Calculated properties

GeHfV in P4/nmm, tetragonal was studied in DFT (r2SCAN), where its size of the spin moment per vanadium atom with spin-orbit interaction included equals 0.80 μB.